Simulation summary

Compound & Symmetry & Method & Excess enthalpy over a mechanical mixture of P$\bar{6}$2m Zr$_{3}$Ir$_{2}$RhIn$_{3}$ and P$\bar{6}$2m Ti$_{3}$Ir$_{2}$RhIn$_{3}$ [meV per atom] \\
\hline
ZrTi2Ir2RhIn3 & Amm2 & r²SCAN & 13.29 \\